With r²SCAN, we obtain for Co2P-type MnFeP an average second-order on-site IFC of Mn atoms of 122 N/m, an average second-order on-site IFC of Fe atoms of 251 N/m and an average second-order on-site IFC of P atoms of 242 N/m.

Calculations on 1T-PtSe2 (P-3m1) with r2SCAN+rVV10 yield an average second-order on-site IFC of Pt atoms of 285 N/m and an average second-order on-site IFC of Se atoms of 157 N/m.